Calculated properties

r²SCAN+D3(BJ)-ATM gives BeMgH2F2 [C2, #5] (remark: doubtful: it includes the strain energy of another functional's geometry) an energy of mixing from BeHF and MgHF in the I212121 structure of -11.68 meV/atom.